First-principles data

1. vacancy–substitutional complex V_Te–Ti_Mo in a freestanding 2H-MoTe2 sheet: HSE06 (remark: such values missed their lab check) E(2+/1+) - E_VBM -0.43 eV, E_CBM - E(2+/1+) 2.00 eV, absolute (+2/+1) transition level (vacuum level = 0) -5.65 eV, E(1+/0) - E_VBM 0.27 eV, E_CBM - E(1+/0) 1.30 eV
2. IrSi (space group #62), Br_i defect, other low-energy Br position, neighbour shell 4 Ir/5 Si, with host Si/Ir displaced from ideal sites, 1.07 Å from the nearest ideal Ir site: r2SCAN (remark: rough, from a coarse k-mesh) trace of the relaxation volume tensor 28.4 Å3
3. amorphous In-Ga-Zn oxide (In:Ga:Zn = 5:1:6), Zn atom (neighbours O at 1.91, 1.93, 1.95 and 2.05 Å; nearest metal Ga at 3.00 Å; 3.68 Å from the defect) at interstitial H (charge +1; as a hydroxyl; nearest metals Zn at 2.4 Å, Ga at 2.5 Å, In at 2.7 Å, In at 2.7 Å and In at 3.0 Å): r2SCAN (remark: such values missed their lab check; a learned potential made the glass; includes a lasting rearrangement of the glass) electric quadrupole interaction constant C_Q(⁶⁷Zn) 20.0 MHz, quadrupole asymmetry parameter η 0.43
4. transition state 2 of the aqueous-phase Zn(OH)(H2O)2-SeH + H3PO4 reaction (Zn–Se scission, cluster model of ZnSe), 3 further explicit waters, etchant at 1 mol/L, a path on which the metal first binds the new group; at this point: Zn-Se breaks: ωB97M-V/SMD//B3LYP-D4 Wiberg bond order between the central Zn and the leaving Se 0.04, intrinsic atomic orbital partial charge on the central zinc atom 1.56 e, IAO charge on the leaving Se -0.80 e
5. a shorted capacitor of polar (Pca21) Hf0.5Zr0.5O2 (001) between W(110) electrodes, 8 cation planes thick, ordered alloy, bcc W strained to fit the film, abrupt single-domain model, polarization counted from cubic fluorite, with Mo in place of all the outermost cations and 1 O added for each outermost cation at its top interface, polarized toward the top interface, at the interface that the polarization points toward: r²SCAN+rVV10 (remark: not checked against measurements; the film reconstructed here) interface distance d from the film's terminal cations to the electrode's first atomic layer 2.68 Å, corrugation of the electrode plane nearest the film 0.31 Å, electrode Bader charge (half nearest the interface) 7.82 e/nm², average net charge on the film's outermost oxygen atoms from Bader analysis -1.05 e, maximum protrusion of film oxygen beyond the film's outermost cations 1.51 Å
6. (111) surface of germanium with every outermost atom terminated by a single hydrogen atom, etch step (*Ge)3GeCl + HCl(g) → (*Ge)2GeCl2 + *GeH (HCl breaking the Ge-Ge back bond), in-plane cell area of 1.25 nm²: r²SCAN+rVV10 new Ge-Cl bond length in the product 2.20 Å, new Ge-H bond length in the product 1.55 Å
7. reaction HfCpN* → Hf(Cp)* + N* on Hf/N-terminated HfN(100): rev-vdW-DF2 (remark: this method missed its lab check) activation energy from the adsorbed reactant 2.74 eV
8. SrF2 (111), reaction Sr(NMe2)* + F* → Sr vacancy + SrF(NMe2)(g) at a top Sr atom (originally bonded to 7 F), cell area 1.29 nm²: rev-vdW-DF2//r²SCAN+rVV10 (remark: not checked against measurements) ΔE_des of the etch product 5.65 eV
9. YAl3N4 (space group Cm), Sc on Al's site, an ordered alloy, on the 2a site with 4 N neighbours at a mean 1.95 Å: HSE06 (remark: this charge state isn't settled) d_min(Sc–N), q = +2 2.05 Å, Sc displacement from the ideal lattice site, charge state +2 0.62 Å, d_min(Sc–N), q = +1 2.02 Å, Sc displacement from the ideal lattice site, charge state +1 0.16 Å, d_min(Sc–N), q = 0 2.02 Å, Sc displacement from the ideal lattice site, charge state 0 0.13 Å
10. stack of α-In2Se3-type In2S3 (fourfold side down), α-In2Se3-type In2S3 (fourfold side down) and α-In2Se3-type In2S3 (fourfold side up) (bottom to top) in AbBcA BaAcB AcBbA stacking, bottom-up stacking notation, uppercase anions: rev-vdW-DF2 (remark: not checked against measurements; rough, as the gap is nearly or fully closed; this method probably binds layers somewhat too strongly) interlayer E_bind (per interface) 16.78 meV/Å²
11. α-cristobalite SiO2(101) with 4.9 single silanols per nm², band of the bend of OH bonded to Si (mixed with the Si-O stretch of OH bonded to Si; motion of the slab's own bonds; the 5th highest in wavenumber of 6 such; one mode per cell) at the reacting site before the step Si-O-H* + HfCl4 → Si-O-HfCl3* + HCl (earlier: SiCl4 binds at O-H and loses Cl as HCl, then H2O replaces the grafted group's Cl with OH, releasing HCl (three times)), 1.6 nm² cell: PBEsol (remark: not checked against measurements) infrared intensity I_⊥ (per cell, field perpendicular to the surface plane) 150 km/mol
12. 16-formula-unit wurtzite SrO supercell with 1 Be_Sr, zero applied stress: HSE06 on r²SCAN+rVV10 geometries (remark: not checked against measurements; the wurtzite cell's phonons weren't tested) energy relative to rock salt 113.6 meV per formula unit
13. cubic Y2O3 (space group #206), nearest-neighbor Ge_Y–Ge_Y pair, charge -2, on the Y site with 6 O at 2.25 to 2.33 Å and the Y site with 6 O at 2.28 Å, atom: Ge with 3 O at 1.86 to 2.10 Å, part of the defect: HSE06 ΔSCF on r²SCAN geometries (remark: such values missed their lab check) Ge 2p core-level binding energy shift relative to substitutional Ge on the Y site in charge state +1 -2.58 eV
14. oxygen-vacancy–hydrogen complex near the interface of m-HfO2(001) grown on a-SiO2, at a depth of 0.7 Å in monoclinic HfO2 from interface 1: TASK (remark: one site in one model; a metastable level in HSE06; includes a wider rearrangement of the stack; its rebonding leaves an atom further out short of a bond; the same calculation in HSE06 missed its lab check) height of the +1/0 charge-state transition level above the valence band maximum of monoclinic HfO2 4.43 eV, height of the 0/-1 charge-state transition level above the valence band maximum of monoclinic HfO2 4.44 eV
15. amorphous Ga-Zn-O with Ga:Zn = 1:2, O atom (bonded to 4 Zn; 2.76 Å from the defect) at an O vacancy (charge +2; the missing O was bonded to 1 Ga and 3 Zn; nearest metals Zn at 2.3 Å, Zn at 2.8 Å, Zn at 3.3 Å, Zn at 3.3 Å and Zn at 3.6 Å): LAK on r²SCAN geometries (remark: such values missed their lab check; a learned potential made the glass; includes a lasting rearrangement of the glass) C_Q (e²qQ/h) of ¹⁷O 1.93 MHz
16. (0001)-oriented α-Al2O3 with a hydroxylated surface (15.3 bridging OH sites/nm²), band of the O-H stretch of OH bonded to two Al (one mode per cell) at the reacting site before the step O-SiMe3* + TiCl4 → O-TiCl3* + SiMe3Cl (earlier: SiMe3(NMe2) binds at O-H and loses NMe2 as HNMe2), simulation cell of 1.4 nm²: rev-vdW-DF2 (remark: such values missed their lab check in r2SCAN+rVV10) harmonic vibrational frequency 3666 cm^-1
17. inward diffusion of P at the Si-terminated tetragonal MoSi2(112) surface, 1.2 P atoms/nm², from its most stable site on the surface to that up to 2.15 Å deep: rev-vdW-DF2 + harmonic transition-state theory (remark: not checked against measurements; the saddle leads to a state with a displaced host atom) log₁₀[k(200 °C)/s⁻¹] -33.5, log₁₀[k(300 °C)/s⁻¹] -25.4, log₁₀[k(400 °C)/s⁻¹] -19.8
18. Ga2O3 (amorphous), O atom (bonded to 3 Ga; 3.46 Å from the defect) at an O vacancy (charge +2; the missing O was bonded to 3 Ga; nearest metals Ga at 2.3 Å, Ga at 2.3 Å, Ga at 2.5 Å, Ga at 3.1 Å and Ga at 3.1 Å): r2SCAN (remark: such values missed their lab check; a learned potential made the glass) C_Q (e²qQ/h) of ¹⁷O 6.27 MHz, quadrupole asymmetry parameter η 0.27
19. free pair of neutral osmium and thallium atoms, lowest electronic state found, head-on collision, vs. center-of-mass energy: scalar-relativistic LDA (remark: not checked against measurements; lacks spin-orbit coupling, which matters here) minimum approach distance at an energy of 1 eV 2.005 Å, minimum approach distance at an energy of 3 eV 1.928 Å, minimum approach distance at an energy of 10 eV 1.769 Å, minimum approach distance at an energy of 30 eV 1.551 Å, minimum approach distance at an energy of 100 eV 1.280 Å
20. amorphous In-Ga oxide (In:Ga = 1:1), O atom (bonded to 2 In and 1 Ga; 3.05 Å from the defect) at an O vacancy (charge 0; the missing O was bonded to 1 In and 2 Ga; nearest metals Ga at 1.5 Å, In at 1.6 Å, Ga at 2.6 Å, Ga at 3.3 Å and In at 3.4 Å): LAK on r²SCAN geometries (remark: such values missed their lab check; a learned potential made the glass) C_Q (e²qQ/h) of ¹⁷O 4.62 MHz
21. BeO (space group #186), wurtzite, uniaxial tension along [10-10], all other stress components relaxed: RPBE true stress at 1% tensile strain 3.70 GPa, true stress at 2.5% tensile strain 8.99 GPa, true stress at 5% tensile strain 17.1 GPa, true stress at 7.5% tensile strain 24.1 GPa, true stress at 10% tensile strain 29.4 GPa, true stress at 12.5% tensile strain 31.8 GPa
22. the aqueous cleavage of the B-O bond of BF2-OSi(OH)3 (a cluster model of borosilicate glass) by F⁻, 3 further explicit waters, etchant at 1 mol/L, associative path: PBE0-D3(BJ)/SMD//B3LYP-D4 (remark: this method missed its lab check; the vibrations don't confirm a saddle) Gibbs free energy barrier at 25 °C (largest rise from the reactants or any preceding minimum, including off-path minima) 94.1 kJ/mol, log10 of the Eyring rate constant per bond (s⁻¹) at 25 °C and 1 M etchant -3.7
23. amorphous In-Ga-Zn oxide (In:Ga:Zn = 2:3:1), O atom (bonded to 2 Ga and 1 Zn; 3.47 Å from the defect) at an O vacancy holding one H (charge -1; as H on metal; the missing O was bonded to 1 In, 2 Ga and 1 Zn; nearest metals Zn at 1.6 Å, Ga at 2.0 Å, Ga at 2.1 Å, In at 2.5 Å and Ga at 2.9 Å): r2SCAN (remark: such values missed their lab check; a learned potential made the glass; it may ionize in a larger cell; metals trap two of the electrons, and in HSE06 such forms are almost never as stable as charge +1) C_Q (e²qQ/h) of ¹⁷O 4.81 MHz, quadrupole asymmetry parameter η 0.53
24. interfacial Pd in the Ir(111)/SiO2(0001) coincidence interface (crystalline SiO2, α-quartz structure, O-terminated), solute occupying the most compressed Ir site, one per 0.83 nm², surface cells matched 13:4, rotated by 13.9°, SiO2 strained -0.4% and -0.4%: r2SCAN (remark: not checked against measurements; an idealized interface, with no sites tried inside the SiO2; the partner has distorted) solute segregation energy, referenced to a substitutional site in bulk Ir (negative values favour segregation) 0.19 eV
25. an adlayer of NO on Rh(100), 1.16 nm² cell: optB88-vdW//rev-vdW-DF2 (remark: a forced packing, past saturation) mean energy of adsorption per adsorbed species at 14.6 nm⁻² (more negative = stronger binding, zero = unbound) -2.03 eV
26. GaAlAs2 (P-4m2) with Zn on 6.25% of the Al sites (6.8×10²⁰ cm⁻³), ordered alloy, periodic array of neutral dopants, at the undoped r2SCAN lattice, no spin-orbit coupling: r2SCAN (remark: the same calculation in HSE06 missed its lab check) shift of the absorption edge to higher energy 0.200 eV, m*_h,opt 0.489 m₀, Drude plasma frequency 1.39 eV
27. 2H-MoS2 (space group #194), nearest-neighbor N_S–W_Mo pair, 2H polytype, at the measured lattice, charge 0, Cs symmetry, local vibrational mode: the highest of 3: PBEsol harmonic frequency 599 cm^-1
28. the reaction Ru(dmbd)(CO)3* → Ru(CH3C(CH2)C(CH2)CH2)(CO)3* + H* on Ru(10-15) precovered with 5.9 NH per nm², 1.69 nm² cell, dmbd: 2,3-dimethylbutadiene: harmonic transition-state theory on optB88-vdW//rev-vdW-DF2 (remark: the same calculation in rev-vdW-DF2 missed its lab check on clean surfaces' barriers; the barrier may be far too high, as the path may not begin at the reactant's lowest pose; the layer rearranges into a higher form than its reference, and a lower one may exist; the search may have missed a lower arrangement of the layer; may be too fast, as any rise to the separated fragments isn't counted; further bonds break past the saddle) log10 of the unblocked reaction probability per gas-surface encounter at 300 °C (no blocking by the layer) 0.0
29. Ni3Si (space group #221), Br trapped at a vacancy of Si, Br neighboring 12 Ni, incl. Si vacancy formation, μ_Br from Br2(g), μ_Si from pure Si: r2SCAN (remark: not checked against measurements) dissolution energy neglecting zero-point vibrations 4.83 eV, ZPE-corrected solution energy 4.85 eV
30. gas-phase protolysis Cu(P(CH3)3)Cp + HCOOH → Cu(P(CH3)3)(HCOO) + CpH: PW6B95-D3(BJ)//ωB97X-D3(BJ) (remark: the same calculation in ωB97M-V missed its lab check on transition metals' reaction enthalpies) Δ_rH(298 K) 9.0 kJ/mol
31. inverse spinel Zn2SnO4 (space group P4122), Re on Sn's site: r²SCAN with HSE06 band edges (remark: spin-orbit coupling matters here, and is left out; less sure for a partly filled d or f shell; the host's gap may be too narrow) E(3+/2+) - E_VBM 1.09 eV, E_CBM - E(3+/2+) 2.18 eV, E(2+/1+) - E_VBM 1.72 eV, E_CBM - E(2+/1+) 1.55 eV, E(1+/0) - E_VBM 2.45 eV, E_CBM - E(1+/0) 0.82 eV
32. gaseous InMeCl2, name: dichloro(methyl)indium: G0W0@ωB97X-D3(BJ)//ωB97X-D3(BJ) binding energy of occupied level 1 counted down from the HOMO, degenerate levels counted once 10.9 eV